Pb4SnSe5 (11-20) surface (space group R-3m), d_slab = 6.4 Å
functional: PET-OMAD-S (machine-learned potential)
surface energy: 0.56 J/m2

BN (space group P-6m2)
functional: DFT-LDA
remark: doubtful
hole mass (harmonic mean over directions): 0.900 m_e

Bi2Sb2SeS3Te2 (space group Pm)
functional: PET-MAD-S 1.6+D3(BJ) (machine-learned potential)
shear modulus (Hill average): 17.95 GPa
Young's modulus (Hill average): 45.96 GPa
highest zone-centre vibration of the computed cell: 250.9 cm⁻¹
energy of mixing from BiSbSe2Te and BiSbS2Te in the P2/m structure: -0.471 meV/atom
Poisson's ratio (Hill average): 0.280

MgZnO2 (space group P3m1)
functional: DFT (PBEsol)
lattice constant a: 3.227 Å
lattice constant c: 15.76 Å

Sn2Pt2SbS7 (space group Cm), dopants on nearby sites
functional: PBE+D3(BJ)
remark: doubtful
interaction energy of the pair (negative for attraction): 0.803 eV

HfZrO4 (space group I41/a), (110) surface, 5.4 Å film
functional: DFT (PBEsol)
surface energy: 1.77 J/m2

β-InSe, ultrathin sheet, 1 monolayer
functional: DFT-LDA
cleavage energy: 0.16 J/m2

HfSiC2 (11-20) surface (space group R3m), d_slab = 4.9 Å
functional: r2SCAN meta-GGA
surface energy: 1.94 J/m2

InP, (110)-oriented film, approximately 8 Å thick, with As on the outermost P sites
functional: DFT (PBEsol)
ionization energy: 4.93 eV

NiAg (space group P-6m2)
functional: EAM (force field)
volume: 14.5 Å³/atom

Be2Cr (space group P63/mmc), B_i[0] center, supercell size: 36 atoms, chemical potential limit: Be-rich
functional: DFT (PBE)
remark: doubtful
defect formation energy: 2.64 eV

ZrTiO4 (space group P2/c), (001) surface, 7.6 Å film
functional: rigid-ion Morse (force field)
surface energy: 1.44 J/m2

YScInN3 (11-20) surface (space group P3m1), d_slab = 5.0 Å
functional: HSE06 hybrid DFT
ionization energy: 3.91 eV

Suzuki phase Li6MgF8, Vac_Li[0] center, 30-atom supercell
functional: DFT (PBEsol)
net spin moment of the cell: 1 μB
largest spin moment on one atom: 0.121 μB

Ti2Ni2SnSi (space group Pmn21)
functional: DFT (PBEsol)
energy of formation: -0.63 eV/atom

Y2TaNbO8 (space group C2), Nb_Y[0] center (site 1 of 2), 24-atom cell, μ_i = μ_i(pure element)
functional: DFT (PBE)
remark: doubtful: it includes the strain energy of another functional's geometry
defect formation energy: 5.29 eV